First-principles data

| formula | space group | case | method | remark | result | measured |
|---|---|---|---|---|---|---|
| cubic Si3N4 | - | +1.6% (110) biaxial strain | GFN1-xTB (tight binding) | - | direction-averaged hole mass m_h (harmonic mean) 0.906 m0; strain energy 7.939 meV per atom; mean in-plane stress (negative in compression) 8.591 GPa | - |
| Li2O | Pn-3m, #224 | - | DFT (LDA) | - | direction-averaged hole mass m_h (harmonic mean) 2.148 m0 | - |
| MgCl2 | P4_2/mnm, #136 | under biaxial strain of +2% in the (001) plane, other dimensions fixed | PBEsol+D3 | - | direction-averaged hole mass m_h (harmonic mean) 1.489 m0; strain energy 4.797 meV per atom; mean in-plane stress (negative in compression) 1.848 GPa | - |
| Mg5ZnO6 | C2/m | +1.2% biaxial strain in the (001) plane | DFT-PBEsol | doubtful | direction-averaged hole mass m_h (harmonic mean) 2.101 m0 | - |
| WMoS4 | Pm, #6 | +1.5% (001) biaxial strain | DFT (LDA) | - | direction-averaged hole mass m_h (harmonic mean) 0.607 m0 | - |
| HfZrTi2O8 | P422, #89 | [110] axis strained uniaxially by -4.5% | DFT-r2SCAN | doubtful | direction-averaged hole mass m_h (harmonic mean) 3.588 m0 | - |
| MgZn2Te3 | P63mc | - | PBE+D3(BJ) | - | direction-averaged hole mass m_h (harmonic mean) 0.277 m0 | - |
| HfTiO4 | I41md | +1.5% biaxial strain in the (001) plane | TPSS | - | direction-averaged hole mass m_h (harmonic mean) 2.634 m0; strain energy 5.121 meV per atom; mean in-plane stress (negative in compression) 5.120 GPa | - |
| ZrSSe | - | isolated sheet | DFT (LDA) | - | direction-averaged hole mass m_h (harmonic mean) 0.187 m0; average two-dimensional elastic modulus E_2D 70.99 N/m | - |
| Cd2Zn2SeSTe2 | P3m1, #156 | - | optB88-vdW+U | - | direction-averaged hole mass m_h (harmonic mean) 0.203 m0 | - |
| Na2PtO6 | R-3, #148 | - | DFT-PBEsol | doubtful | direction-averaged hole mass m_h (harmonic mean) 2.383 m0 | - |
| 21R-SiC | R3m, #160 | strained +4.5% in shear between [11-20] and [1-100] | GFN1-xTB (tight binding) | - | direction-averaged hole mass m_h (harmonic mean) 1.027 m0 | unstrained SiC (α, hexagonal, P63mc): hole mass 1 m_e |
| PbHgTe2 | R3m, #160 | +1.2% (0001) biaxial strain | DFT (LDA) | - | direction-averaged hole mass m_h (harmonic mean) 0.420 m0 | - |
| LaNbO4 | P-4m2, #115 | - | DFT-r2SCAN | - | direction-averaged hole mass m_h (harmonic mean) 8.117 m0 | - |
| Sn5Ge3O8 | Imm2, #44 | +0.75% (001) biaxial strain | rVV10 | doubtful | direction-averaged hole mass m_h (harmonic mean) 1.558 m0 | - |
| GeSi15 | Amm2, #38 | +1.5% (010) biaxial strain | DFT-r2SCAN | - | direction-averaged hole mass m_h (harmonic mean) 0.215 m0; strain energy 6.089 meV per atom; mean in-plane stress (negative in compression) 3.178 GPa | - |
| Ga4TeSeS2 | P3m1 | - | r²SCAN+D3(BJ)+SOC | - | direction-averaged hole mass m_h (harmonic mean) 0.245 m0 | - |
| Cd4SeTe3 | Pmm2, #25 | -1.5% (100) biaxial strain | DFT-r2SCAN | - | direction-averaged hole mass m_h (harmonic mean) 0.227 m0; strain energy 3.625 meV per atom; mean in-plane stress (negative in compression) -1.029 GPa | - |
| Rb2MoO4 | Fd-3m, #227 | - | DFT-PBE | - | direction-averaged hole mass m_h (harmonic mean) 3.175 m0; G_VRH 18.24 GPa; Young's modulus (Voigt–Reuss–Hill average) 47.06 GPa; elastic stiffness constant C11 70.94 GPa; elastic stiffness constant C12 20.56 GPa | - |
| Sn3Ge3N8 | C2 | +1% uniaxial strain along [100] | RPBE | doubtful | direction-averaged hole mass m_h (harmonic mean) 1.554 m0 | - |
| gray Se | - | - | DFT (LDA) | doubtful: it relaxed to a cell whose proportions differ from the given one's by over 8% | direction-averaged hole mass m_h (harmonic mean) 0.129 m0 | hole mass 1.4 m_e (trigonal, density-of-states) |
| rorisite (CaFCl) | P4/nmm, #129 | - | optB88-vdW | doubtful | direction-averaged hole mass m_h (harmonic mean) 5.082 m0 | - |
| Al3PAs2 | P3m1 | - | DFT (LDA) | - | direction-averaged hole mass m_h (harmonic mean) 0.272 m0 | - |
| BeCd2ZnSe4 | Pm, #6 | - | DFT-PBE | - | direction-averaged hole mass m_h (harmonic mean) 0.282 m0 | - |
| CsLiTa2O6 | R3m | - | DFT-PBE | - | direction-averaged hole mass m_h (harmonic mean) 1.682 m0 | - |
| Mg2ZrO4 | Imma | +2% uniaxial strain along [010] | DFT-PBE | doubtful | direction-averaged hole mass m_h (harmonic mean) 1.287 m0 | - |
| GaIn3O6 | R3, #146 | - | DFT-r2SCAN | doubtful | direction-averaged hole mass m_h (harmonic mean) 1.644 m0 | - |
| Ge7Se6Te | C2/m, #12 | - | LAK | - | direction-averaged hole mass m_h (harmonic mean) 0.069 m0 | - |
| In3ScO6 | R3 | - | mBJ | doubtful | direction-averaged hole mass m_h (harmonic mean) 2.381 m0 | - |
| Zr3GeO8 | Pmmm, #47 | - | DFT-PBE | - | direction-averaged hole mass m_h (harmonic mean) 2.163 m0 | - |
| Tl2As2HfS6 | P-3, #147 | - | GLLB-SC | - | direction-averaged hole mass m_h (harmonic mean) 0.649 m0 | - |
| Al4P3Sb | Cm | - | DFT-r2SCAN | doubtful | direction-averaged hole mass m_h (harmonic mean) 0.301 m0 | - |